DFT results

| Compound | Symmetry | Case | Method | Remark | Result |
|---|---|---|---|---|---|
| amorphous SiO2 surface at a coverage of 4.1 Si-CH3 groups per nm² | - | O atom (in a molecule with no bond to the surface; bonded to C and Si; one of 3 alike) of intact adsorbed Si(nPr)(OMe)3, coverage 0.69 per nm² | r2SCAN+rVV10 | one small patch, and a learned potential made the glass | bonded O–C distance 1.42 Å; bonded O–Si distance 1.63 Å; z − z(top heavy atom of the adsorbate-free surface) 2.1 Å |
| aniline adsorbed on Si(111), with one Cl on each top Si atom | - | coverage 0.87 per nm², intact | r2SCAN+rVV10 | - | shortest nonbonded C···Cl distance between adsorbate C and surface Cl 3.32 Å |
| H migration at Al(111) (toward the bulk) | - | 2.0 H atoms/nm², from its most stable site up to 2.15 Å deep to that 2.15 to 4.3 Å deep, no tunneling | r2SCAN+rVV10 + harmonic transition-state theory on rescaled rev-vdW-DF2 geometries and vibrations | - | log₁₀ rate constant (s⁻¹) at 200 °C 10.0; log₁₀ rate constant (s⁻¹) at 300 °C 10.5; log₁₀ rate constant (s⁻¹) at 400 °C 10.9 |
| amorphous Al2O3 with 7.2 F per nm² | - | ligand transfer F* + AlCl(CH3)2 → CH3* + AlFCl(CH3), which hands CH3 to a top Al atom (originally bonded to 2 O and 2 F), 1.11 nm² cell | transition-state theory on r2SCAN+rVV10 | this method missed its lab check on barriers; a higher saddle may lie on the way; one patch of a glass that a learned potential made; the products lie above the transition state; the surface is metastable, as it has a lower form | log10(k/s⁻¹) from the adsorbed state at 150 °C 0.5; log10(k/s⁻¹) from the adsorbed state at 250 °C 2.8; log10(k/s⁻¹) from the adsorbed state at 350 °C 4.3 |
| amorphous multicomponent oxide with In, Ga and Zn cations in a mole ratio of 1:2:1 | - | Ga atom (bonded to 4 O; 3.46 Å from the defect) at an O vacancy holding one H (charge -1; as H on metal; the missing O was bonded to 1 In, 1 Ga and 1 Zn; nearest metals In at 2.0 Å, Zn at 2.1 Å, Ga at 2.6 Å, Ga at 3.2 Å and Zn at 3.5 Å) | LAK on r2SCAN geometries | such values missed their lab check; a learned potential made the glass; metals trap two of the electrons, and in HSE06 such forms are almost never as stable as charge +1; includes a lasting rearrangement of the glass | ⁷¹Ga C_Q 18.8 MHz |
| wurtzite Al0.67Sc0.33N(0001) film sandwiched between two Rh(110) electrodes under short-circuit boundary conditions | - | 8 cation planes thick, ordered alloy with zigzag chains of the rarer cation, fcc Rh strained to fit the film, abrupt single-domain model | r2SCAN+rVV10 | not checked against measurements | mean out-of-plane polar cation–anion displacement δ_z in the bulk crystal 0.50 Å |
| gas-phase dissociation MoO2(acac)⁺ → MoO2⁺ + acac | - | acac: acetylacetonato | ωB97M-V//ωB97X-D3(BJ) | not checked against measurements | dissociation energy (T = 0 K) 6.59 eV |
| the gas-phase dissociation CH2FCN → CH2CN + F | - | parent molecule: fluoroacetonitrile | B2GP-PLYP-D3(BJ)//ωB97X-D3(BJ) | not checked against measurements | BDE at 0 K 4.15 eV |
| gaseous Ir(CO)3(NO) | - | name: tricarbonyl(nitrosyl)iridium | binary-encounter-Bethe (BEB) theory on Hartree-Fock orbitals with an ωB97M-V threshold | not checked against measurements; Hartree-Fock's electronic state may differ from DFT's | electron-impact TICS at 70 eV 14.9 Å²; electron-impact TICS at 100 eV 15.2 Å²; electron-impact TICS at 200 eV 13.1 Å²; electron-impact TICS at 500 eV 8.17 Å²; electron-impact TICS at 1000 eV 5.09 Å² |
| gas-phase dissociation GeCl3(NHtBu) → GeCl3 + NHtBu | - | - | B2GP-PLYP-D3(BJ)//ωB97X-D3(BJ) | not checked against measurements | BDE at 0 K 3.46 eV |
| reaction MoO2Cl2(g) + 1/2 chd(g) → Mo(s) + 1/3 C6H6(g) + CO2(g) + 2 HCl(g) | - | chd: 1,3-cyclohexadiene | ωB97M(2) with measured sublimation enthalpies | the same calculation in ωB97M-V missed its lab check | ΔH_r at 298 K 0.44 eV |
| oxygen interstitial defect in amorphous In-Ga-Zn oxide of metal composition In:Ga:Zn = 2:3:1 | - | at a site where it rests at charge 0 as a peroxide ion, with O bonded to Ga at 1.97 Å, In at 2.33 Å, In at 2.58 Å, and O bonded to In at 2.29 Å, In at 2.43 Å | r2SCAN | a learned potential made the glass; not checked against measurements, and a related check on crystals missed; one site in one model | transition level ε(2-/0) measured from the VBM 0.63 eV |
| 4H-silicon carbide | P63mc | F-for-C substitution, 4H polytype, hexagonal (h) C site, charge -1, F relaxed off the site | PBEsol | from a small supercell, whose images affect the defect strongly | on-site IFC of F (softest axis) 2.9 eV/Å²; middle eigenvalue of the on-site force-constant matrix of F 5.3 eV/Å²; maximum principal value of the onsite force-constant tensor Φ_ii of the fluorine atom 20.1 eV/Å² |
| amorphous In-Ga-Zn oxide (In:Ga:Zn = 10:1:1) | - | Ga atom (bonded to 5 O; 3.23 Å from the defect) at interstitial H (charge -1; as H on metal; nearest metals In at 1.8 Å, In at 2.0 Å, Ga at 3.2 Å, In at 3.3 Å and Zn at 3.5 Å) | r2SCAN | such values missed their lab check; a learned potential made the glass; usually not the lowest form at this charge | ⁷¹Ga C_Q -20.9 MHz; quadrupolar asymmetry parameter η_Q 0.81 |
| an isolated pair of neutral Nb and Au atoms | - | lowest electronic state found | scalar-relativistic r2SCAN | - | HOMO energy at 1.4 Å -3.97 eV; HOMO energy at 1.5 Å -3.73 eV; HOMO energy at 1.6 Å -3.55 eV; HOMO energy at 1.8 Å -3.57 eV; HOMO energy at 2 Å -3.78 eV; HOMO energy at 2.2 Å -4.02 eV |
| AlEt3 adsorbed on bare TiN(111), ending in Ti | - | coverage 1.08 per nm², intact | r2SCAN+rVV10 | this method missed its lab check; the program warned about an electronic state; the slab's magnetism is unchecked; the slab's magnetism is probably much exaggerated; counts from the monomer, though the vapour can be largely dimers; at best metastable, as a reacted form is lower in r2SCAN+rVV10 | adsorption energy E_ads (negative = exothermic) -3.18 eV |
| gaseous AsH2(OiPr) | - | name: isopropoxyarsine | binary-encounter-Bethe (BEB) theory on Hartree-Fock orbitals with an ωB97M-V threshold | not checked against measurements | electron-impact TICS at 10 eV 0.0126 Å²; electron-impact TICS at 12 eV 0.408 Å²; electron-impact TICS at 15 eV 1.57 Å²; electron-impact TICS at 20 eV 4.53 Å²; electron-impact TICS at 30 eV 8.98 Å²; electron-impact TICS at 50 eV 12.7 Å² |
| P6_3mc ZnO with a substitutional F_O concentration of 5.9×10²⁰ cm⁻³ (1.39% of O sites) | - | periodic array of neutral dopants, at the undoped r2SCAN lattice, no spin-orbit coupling | r2SCAN | the same calculation in HSE06 missed its lab check | Burstein–Moss shift of the undoped host at the same electron concentration in the rigid-band approximation 0.956 eV; electron optical mass (pristine host, rigid-band model, same carrier concentration) 0.395 mₑ; ħω_p (unscreened, undoped host in the RBA, equal electron density) 1.43 eV |
| clean In0.5Ga0.5As(110) | - | etch step *AsH2 + *AsH → *As + AsH3(g) (AsH3 forming from AsH2 and a neighbouring AsH; once the site has reacted with 3 HF), 1.46 nm² cell | ωB97M-V//r2SCAN+rVV10 | not checked against measurements; a better way to the gas may need less; a higher saddle may lie on the way; the alloy is an ordered stand-in; the initial surface may have a lower form; the saddle covers only a later part of the step | overall activation energy with desorption included, taken as the largest climb from any state to a later one 1.61 eV |
| PtAl2 | Fm-3m | (221) surface, outer planes as cut: Pt/Al2/Pt/Al2 at depths of 0.0/0.5/1.0/1.5 Å | rev-vdW-DF2 | not checked against measurements | surface energy per unit area (at mid-range chemical potentials) 1.71 J/m^2; surface energy per unit area (Al-poor limit) 1.65 J/m^2; surface energy per unit area (Al-rich limit) 1.76 J/m^2 |
| purple plague (AuAl2) | Fm-3m | H hopping between interstitial positions, no tunneling, under 1 bar of H2, as if the solution stayed dilute and no compound formed | r2SCAN + harmonic transition-state theory | not checked against measurements; rough, as the barrier is comparable to kT | log₁₀[Φ/(atoms m⁻¹ s⁻¹)] at 100 °C 4.6; log₁₀[Φ/(atoms m⁻¹ s⁻¹)] at 400 °C 11.0; log₁₀[Φ/(atoms m⁻¹ s⁻¹)] at 800 °C 14.0 |
| monoclinic hafnium oxide | - | complex formed by an O vacancy and a Si-for-Hf substitution, in its lowest form at each charge | HSE06 | not checked against measurements | transition level ε(-/0) measured from the VBM 4.52 eV; pressure coefficient of ε(0/-1) − E_V 5 meV/GPa; ∂(E_CBM − ε(0/-1))/∂P -5 meV/GPa |
| CaZn5 | P6/mmm | - | RPBE + Boltzmann transport | the same calculation in r2SCAN missed its lab check | a-axis electron mean free path at 295 K, ρλ/ρ_ph 7.00 nm; c-axis electron mean free path at 295 K, ρλ/ρ_ph 9.28 nm; current-weighted average electronic mean free path in the a direction at 295 K 7.70 nm; current-weighted electron MFP along c at 295 K 10.4 nm |
| substitutional lanthanum at the Hf site in the 180° polarization domain wall lying on (010) in Pca2_1 Hf0.5Zr0.5O2 | - | with the tetragonal pattern kept and the polar layers in register, cations ordered in planes that alternate along c, at -2% biaxial strain across the polar axis, charge -1, defect at (0, 0, 0) of the non-polar parent's cell, one defect per 53 Å² of wall, wall moving with oxygen staying in its cation tetrahedron | HSE06 on r2SCAN+rVV10 geometries | not checked against measurements; the periodic cell distorts the wall's potential step; a lower state, in which the wall leaves or distant rows reverse, isn't counted; corrected for a drift in the clean cell's energy; uncorrected for its images' field, which can attract the wall | E_b (wall step through the defect, easier direction) 0.164 eV; migration barrier for the domain-wall step through the defect, harder direction 0.206 eV |